DFT results

Task: estimate the r2SCAN meta-GGA result for neutral antisite Sb on the S sublattice (Sb_{S}) in monoclinic Ba4SbS2 (P2_1/m) (28-atom supercell).
Answer: electronic DOS in a window of about ±0.4 eV centered on the Fermi energy 0.502 states/eV per atom

Q: What does HSE06 hybrid DFT give for a neutral S vacancy in BiSO (I4/mmm) (30-atom cell, from the pure elements) (remark: doubtful: it includes the strain energy of another functional's geometry)?
A: The formation energy E_f is 0.45 eV.

Q: What does r2SCAN meta-GGA give for a Se-on-S substitution (Se_{S}) (site 2 of 2) in orthorhombic Cd2MgS3 (Immm) (sublattice concentration 1/15)?
A: The substitution energy is 0.33 eV.

Q: What does HSE06 hybrid DFT give for orthorhombic MoCr7Ta4 (Cmm2) (dopants close together)?
A: The electronic DOS in a window of about ±0.4 eV centered on the Fermi energy is 0.621 states/eV per atom.

Task: estimate the PET-OMat-S (machine-learned potential) result for monoclinic MoKRbCl4Br2 (C2).
Answer: V/N 31.2 Å³/atom

Task: estimate the r2SCAN meta-GGA result for the neutral S vacancy (V_{S}) (next to 2 Co, 1 Cr and 1 Mg) in orthorhombic CrCoMgS4 (Imma) (relative to the pure elements, supercell of 28 atoms) (remark: doubtful: it includes the strain energy of another functional's geometry).
Answer: formation energy E_f 3.15 eV

Task: estimate the r2SCAN meta-GGA result for the neutral Ca vacancy (V_{Ca}) (7-fold site) in hexagonal Bi3Ca5O12 (P-62m) (relative to the pure elements, supercell of 40 atoms).
Answer: formation energy E_f 6.28 eV

Q: What does r2SCAN meta-GGA give for the (110) surface of LaRhP (I41md) (5.8 Å film)?
A: The mean NN distance is 2.521 Å, the slab thickness between the outermost nuclei is 4.138 Å and the shortest nearest-neighbor distance is 2.282 Å.